Computed values

* NdRu2Si2 [I4/mmm], plane: (0 0 1), along: 1 0 0: r²SCAN ideal shear strength of the (001) planes along a 12.8 GPa, shear strain at the peak stress 20 %